At the PBE level, Fe3Ni3AlSb (Amm2) (+0.75% biaxial strain in the (001) plane) shows a total magnetic moment per atom of 0.81 Bohr magnetons per atom. At the r²SCAN level, YScGa2O6 (P-3m1) (-3% isotropic strain within the (10-10) plane) shows an atomic volume of 11.4 Å3/atom.